{"formula": "oxygen-vacancy–hydrogen complex near the interface of an amorphous SiO2 film on amorphous InGaZnO4", "case": "6.3 Å into the amorphous InGaZnO4 from interface 2", "xc": "HSE06", "remark": "one site in one model; an unsure charge correction; a lower structure may be missing; the passivant doesn't stay bonded at the defect; not checked against measurements", "passivation reaction energy (negative if exothermic) exchanging atoms with H2 molecules (Fermi level at mid-gap of amorphous InGaZnO4) [eV]": -1.87}
{"formula": "P on Si's site with added H near the interface of SiO2 on Si(001)", "case": "3.7 Å into the Si from interface 1", "xc": "HISS", "remark": "one site in one model; not checked against measurements", "passivation reaction energy (negative if exothermic) exchanging atoms with H2 molecules (Fermi level at mid-gap of Si) [eV]": 0.97}